| Formula | Space group | Method | Remark | Result |
|---|---|---|---|---|
| Ba3SrY2Sb2O12 | R3 | r2SCAN meta-GGA | signs depend on the cell's orientation | d33 coefficient for second-harmonic generation 0.14 pm/V; d11 coefficient for second-harmonic generation -0.09 pm/V; d31 coefficient for second-harmonic generation -0.09 pm/V; d22 coefficient for second-harmonic generation -0.07 pm/V |
| ScAgSeS | R3m, No. 160 | r2SCAN meta-GGA | signs depend on the cell's orientation | d31 coefficient for second-harmonic generation -18.3 pm/V; d22 coefficient for second-harmonic generation 13.7 pm/V; d33 coefficient for second-harmonic generation -3.39 pm/V |
| Zn2TeSe | R3m, No. 160 | r2SCAN meta-GGA | signs depend on the cell's orientation | d33 coefficient for second-harmonic generation 52.2 pm/V; d22 coefficient for second-harmonic generation -28.6 pm/V; d31 coefficient for second-harmonic generation -18.3 pm/V |
| MoO3 | Pc, No. 7 | r2SCAN meta-GGA | signs depend on the cell's orientation | d33 coefficient for second-harmonic generation -28.6 pm/V; d32 coefficient for second-harmonic generation -25.1 pm/V; d13 coefficient for second-harmonic generation 21.6 pm/V; d12 coefficient for second-harmonic generation 20.8 pm/V; d31 coefficient for second-harmonic generation -10.4 pm/V; d11 coefficient for second-harmonic generation 7.67 pm/V |
| Zn2HgS3 | Fdd2, No. 43 | r2SCAN meta-GGA | signs depend on the cell's orientation | d31 coefficient for second-harmonic generation -26.3 pm/V; d32 coefficient for second-harmonic generation 25.8 pm/V; d33 coefficient for second-harmonic generation 0.14 pm/V |
| Mo2Tl3LiO8 | P6_3mc, No. 186 | r2SCAN meta-GGA | signs depend on the cell's orientation | d31 coefficient for second-harmonic generation -1.80 pm/V; d33 coefficient for second-harmonic generation 0.12 pm/V |
| CdZnTe2 | I-42d | r2SCAN meta-GGA | signs depend on the cell's orientation | d14 coefficient for second-harmonic generation 61.4 pm/V |
| KZn2BO3Cl2 | R32, No. 155 | r2SCAN meta-GGA | signs depend on the cell's orientation | d11 coefficient for second-harmonic generation 0.60 pm/V |
| Bi4Ge3O12 | I-43d | r2SCAN meta-GGA | signs depend on the cell's orientation | d14 coefficient for second-harmonic generation 1.87 pm/V |
| BeAg2GeS4 | I-4, No. 82 | r2SCAN meta-GGA | signs depend on the cell's orientation | d14 coefficient for second-harmonic generation 21.1 pm/V; d31 coefficient for second-harmonic generation 18.9 pm/V |
| TeSe2O6 | R3, No. 146 | r2SCAN meta-GGA | signs depend on the cell's orientation | d22 coefficient for second-harmonic generation -3.80 pm/V; d11 coefficient for second-harmonic generation 3.42 pm/V; d33 coefficient for second-harmonic generation -2.02 pm/V; d31 coefficient for second-harmonic generation -0.36 pm/V |
| AlAgSiO4 | I-4, No. 82 | r2SCAN meta-GGA | signs depend on the cell's orientation | d31 coefficient for second-harmonic generation -0.41 pm/V; d14 coefficient for second-harmonic generation 0.04 pm/V |
| Cd2MgSe2S | Cmc2_1, No. 36 | r2SCAN meta-GGA | signs depend on the cell's orientation | d33 coefficient for second-harmonic generation 12.5 pm/V; d32 coefficient for second-harmonic generation -6.53 pm/V; d31 coefficient for second-harmonic generation -6.18 pm/V |
| Nd3CuSiS7 | P63 | r2SCAN meta-GGA | signs depend on the cell's orientation | d33 coefficient for second-harmonic generation 2.06 pm/V; d31 coefficient for second-harmonic generation 0.28 pm/V |
| Ca2GeB2O7 | P-421m | r2SCAN meta-GGA | signs depend on the cell's orientation | d14 coefficient for second-harmonic generation 0.03 pm/V |
| Ca2ZrSnO6 | R3 | r2SCAN meta-GGA | signs depend on the cell's orientation | d33 coefficient for second-harmonic generation -2.39 pm/V; d22 coefficient for second-harmonic generation 1.12 pm/V; d11 coefficient for second-harmonic generation -0.08 pm/V; d31 coefficient for second-harmonic generation -0.01 pm/V |
| Nb2Ba6O11 | P1, No. 1 | r2SCAN meta-GGA | signs depend on the cell's orientation | d22 coefficient for second-harmonic generation -0.74 pm/V; d23 coefficient for second-harmonic generation 0.69 pm/V; d12 coefficient for second-harmonic generation -0.40 pm/V; d11 coefficient for second-harmonic generation -0.28 pm/V; d16 coefficient for second-harmonic generation -0.25 pm/V; d13 coefficient for second-harmonic generation 0.18 pm/V |
| GaCu2BSe4 | I-4, No. 82 | r2SCAN meta-GGA | signs depend on the cell's orientation | d31 coefficient for second-harmonic generation -44.0 pm/V; d14 coefficient for second-harmonic generation -28.2 pm/V |
| TiZr2Pb3O9 | Cm, No. 8 | r2SCAN meta-GGA | signs depend on the cell's orientation | d11 coefficient for second-harmonic generation -7.14 pm/V; d13 coefficient for second-harmonic generation -6.83 pm/V; d32 coefficient for second-harmonic generation 2.74 pm/V; d12 coefficient for second-harmonic generation 2.36 pm/V; d33 coefficient for second-harmonic generation 1.68 pm/V; d31 coefficient for second-harmonic generation -0.01 pm/V |
| GaCuTeS | Cc, No. 9 | r2SCAN meta-GGA | signs depend on the cell's orientation | d32 coefficient for second-harmonic generation 81.3 pm/V; d31 coefficient for second-harmonic generation -74.5 pm/V; d13 coefficient for second-harmonic generation -39.1 pm/V; d12 coefficient for second-harmonic generation -20.8 pm/V; d11 coefficient for second-harmonic generation -16.3 pm/V; d33 coefficient for second-harmonic generation 5.96 pm/V |
| BaBr2F8 | I-4 | r2SCAN meta-GGA | signs depend on the cell's orientation | d31 coefficient for second-harmonic generation -0.49 pm/V; d14 coefficient for second-harmonic generation -0.40 pm/V |
| SnAg2BaSeS3 | P1, No. 1 | r2SCAN meta-GGA | signs depend on the cell's orientation | d31 coefficient for second-harmonic generation -1.86 pm/V; d14 coefficient for second-harmonic generation -1.83 pm/V; d16 coefficient for second-harmonic generation -0.63 pm/V; d33 coefficient for second-harmonic generation 0.49 pm/V |
| CsH2PO4 | P2_1, No. 4 | r2SCAN meta-GGA | signs depend on the cell's orientation | d22 coefficient for second-harmonic generation 0.18 pm/V; d16 coefficient for second-harmonic generation 0.18 pm/V; d14 coefficient for second-harmonic generation -0.11 pm/V; d23 coefficient for second-harmonic generation 0.05 pm/V |
| Mg2Si2AsP3 | C2, No. 5 | r2SCAN meta-GGA | signs depend on the cell's orientation | d23 coefficient for second-harmonic generation -36.3 pm/V; d16 coefficient for second-harmonic generation 34.9 pm/V; d14 coefficient for second-harmonic generation -25.2 pm/V; d22 coefficient for second-harmonic generation -2.67 pm/V |